Calculated properties

r2SCAN with HSE06 band edges gives Li vacancy in Li5NbO5 in C2/m (site 2a at 0 0 0, in the growth that favours it most) a ΔH<sub>f</sub> (E<sub>F</sub> = E<sub>VBM</sub> + E<sub>g</sub>/2) of 0.64 eV.
r2SCAN with HSE06 band edges gives the point defect O<sub>Sb</sub> in half-Heusler titanium cobalt antimonide (in the growth that favours it most) a ΔH<sub>f</sub> (E<sub>F</sub> = E<sub>VBM</sub> + E<sub>g</sub>/2) of 6.01 eV.
r2SCAN with HSE06 band edges gives Mg on Ga's site in HgGa4P4Se in R3m (site 3a at 0 0 0.59, in the growth that favours it most) a ΔH<sub>f</sub> (E<sub>F</sub> = E<sub>VBM</sub> + E<sub>g</sub>/2) of 0.81 eV.
r2SCAN with HSE06 band edges gives the point defect Ca<sub>i</sub> in Ca<sub>3</sub>BN<sub>3</sub> in P4/mmm (in the growth that favours it most) (remark: further charges may be stable) a ΔH<sub>f</sub> (E<sub>F</sub> = E<sub>VBM</sub> + E<sub>g</sub>/2) of 3.74 eV.